First-principles data

According to ωB97X-D3(BJ), gaseous TaMe5⁺ (doublet, rearranged, cation of: pentamethyltantalum) has a zero-point energy of 4.693 eV. At the ωB97X-D3(BJ) level, gaseous SnCl2(PMe3)⁻ (doublet, anion of: dichloro(trimethylphosphine)tin) shows a zero-point energy of 3.170 eV. According to ωB97X-D3(BJ), gaseous PdCp(NH2) (name: amido(cyclopentadienyl)palladium) has a zero-point energy of 2.982 eV. At the ωB97X-D3(BJ) level, gaseous ReO2Me⁻ (doublet, anion of: methyldioxorhenium) shows a zero-point energy of 1.098 eV, a lowest harmonic wavenumber of 26 cm-1 and a highest harmonic wavenumber of 3101 cm-1. At the ωB97X-D3(BJ) level, gaseous SeCl(NH2) (name: amidochloroselenium) shows a zero-point energy of 0.766 eV, a lowest harmonic wavenumber of 214 cm-1 and a highest harmonic wavenumber of 3679 cm-1. At the ωB97X-D3(BJ) level, gaseous VO(OMe)2⁻ (triplet, anion of: dimethoxooxovanadium) shows a zero-point energy of 2.276 eV. According to ωB97X-D3(BJ), gaseous Ni(N2) (name: (dinitrogen)nickel) has a zero-point energy of 0.215 eV. According to ωB97X-D3(BJ), gaseous Mo(NMe2)2⁻ (quartet, anion of: bis(dimethylamido)molybdenum) has a zero-point energy of 4.399 eV. At the ωB97X-D3(BJ) level, gaseous GaBr3(CO) (name: tribromo(carbonyl)gallium) shows a zero-point energy of 0.268 eV, a lowest harmonic wavenumber of 45 cm-1 and a highest harmonic wavenumber of 2309 cm-1. According to ωB97X-D3(BJ), gaseous SiH2(NCMe)⁻ (doublet, in loosely held pieces, anion of: (acetonitrile)dihydridosilicon) has a zero-point energy of 1.573 eV. At the ωB97X-D3(BJ) level, gaseous In(CF3)⁺ (doublet, cation of: (trifluoromethyl)indium) shows a zero-point energy of 0.354 eV, a lowest harmonic wavenumber of 65 cm-1 and a highest harmonic wavenumber of 1330 cm-1. At the ωB97X-D3(BJ) level, gaseous FeI(CO)3 (name: tricarbonyliodoiron) (remark: a ground state's spin is unsure) shows a zero-point energy of 0.709 eV, a lowest harmonic wavenumber of 37 cm-1 and a highest harmonic wavenumber of 2229 cm-1.